Computed values

Compound, Symmetry, System, Theory, Result
V3Si2O8, P21/c, -, r2SCAN, B_0 138 GPa
MgZnSnO₄, #91, -, r2SCAN, G 75 GPa; elastic modulus 194 GPa
Cu₂MgSnTe₄, #121, -, HSE06+D3, E_form -0.36 eV per atom
Ag₂CdSiSe₂S₂, #5, As_{Se}, "the study of a defect (r²SCAN, against HSE06's band edges)", mid-gap defect formation energy in the most favourable chemical-potential limit 1.07 eV